DFT results

A complex of aluminum incorporated on the hafnium sublattice and silicon incorporated on the hafnium sublattice in ferroelectric orthorhombic hafnia (charge 0, spin 1/2, about C1 symmetry, nucleus: O with 1 Si at 1.66 Å and 2 Hf at 2.19 to 2.34 Å, 2.57 Å from the atom with the most spin) was studied in r2SCAN on HSE06 geometries (remark: a lower, rearranged state exists; the electron may be partly the host's own), where its quadrupole coupling eQVzz/h of ¹⁷O equals -4.20 MHz and its net spin on the atom (in its Voronoi cell) equals 0.073 electrons.
Within DD-PBE0 on HSE06 geometries, a complex of calcium incorporated on the zirconium sublattice and tantalum incorporated on the zirconium sublattice in baddeleyite (zirconium dioxide) (charge -2, spin 1/2, about C1 symmetry, nucleus: O with 1 Zr at 1.98 Å, 1 Ta at 2.00 Å and 1 Ca at 2.35 Å, 2.0 Å from the atom with the most spin) (remark: the sign means little, as η is near 1) is found to have a quadrupole coupling eQVzz/h of ¹⁷O of -1.69 MHz.
Within r2SCAN on HSE06 geometries, a complex of fluorine incorporated on the oxygen sublattice and hafnium incorporated on the aluminum sublattice in alpha-aluminum oxide [R-3c, #167] (charge +1, spin 1/2, about C1 symmetry, nucleus: O with 4 Al at 1.83 to 2.01 Å, 3.48 Å from the atom with the most spin) is found to have a quadrupole coupling eQVzz/h of ¹⁷O of 2.01 MHz and a net spin on the atom (in its Voronoi cell) of 0.017 electrons.
Within r2SCAN on HSE06 geometries, N on O's site next to N on O's site in HfZrO4 [Pc] (polar orthorhombic phase, Hf and Zr in alternate (001) planes, charge -1, spin 1/2, on the O site with 2 Hf and 1 Zr at a mean 2.11 Å and the O site with 2 Hf and 2 Zr at a mean 2.19 Å, about C1 symmetry, nucleus: O with 2 Zr at 2.14 to 2.26 Å and 2 Hf at 2.15 to 2.25 Å, 2.79 Å from the atom with the most spin) (remark: this charge is never the stable one) is found to have a quadrupole coupling eQVzz/h of ¹⁷O of -1.57 MHz and a net spin on the atom (in its Voronoi cell) of 0.026 electrons.
Sn on Si's site next to interstitial Li in alpha-quartz SiO2 [P3221] (charge 0, spin 1/2, about C1 symmetry, nucleus: O with 1 Si at 1.60 Å, 1 Li at 1.83 Å and 1 Sn at 2.11 Å, 2.11 Å from the atom with the most spin) was studied in r2SCAN on HSE06 geometries (remark: the sign means little, as η is near 1), where its quadrupole coupling eQVzz/h of ¹⁷O equals 3.07 MHz.